At the PBEsol level, KNaCu2TeSe in C2/m shows a transverse elastic wave velocity in the polycrystal of 2.177 km/s and a Debye temperature from elastic constants of 251.1 K.
At the PET-OMAD-S+D3(BJ) (machine-learned potential) level, ZnHfO3 in R3c, No. 161 shows a Voigt–Reuss–Hill shear modulus of 69.00 GPa, a Young's modulus E in the Hill approximation of 184.2 GPa, an elastic stiffness constant C11 of 296.3 GPa, an elastic stiffness constant C12 of 158.6 GPa, an elastic stiffness constant C13 of 132.9 GPa and an elastic stiffness constant C33 of 245.6 GPa.